crystal  system  method  remark  shortest bond from adsorbate Si to surface Mo [Å]  shortest bond from adsorbate H to surface Mo [Å]  longest Si-H bond length within the adsorbate [Å]
SiH3 adsorbed on Mo(321) precovered with 5.4 Si per nm²  1.11 nm² cell  rev-vdW-DF2  an adsorbed state may be short-lived  2.51  1.88  1.67